CoNi2Si6 (space group Immm) was studied in LDA (remark: doubtful: it includes the strain energy of another functional's geometry), where its formation enthalpy equals -0.55 eV per atom.